First-principles data

When the sublimation 1/2 Mg2(dmamp)2(acac)2(s) → MgC11H21NO3(g) (P$\bar{1}$ molecular crystal with 1 formula unit in the primitive unit cell) is calculated with r²SCAN-D4//rev-vdW-DF2 (remark: the same calculation in rev-vdW-DF2 missed its lab check on differences between like compounds), the static sublimation energy (no vibrations) is 190.3 kJ/mol and the sublimation enthalpy at 298 K is 184.6 kJ/mol.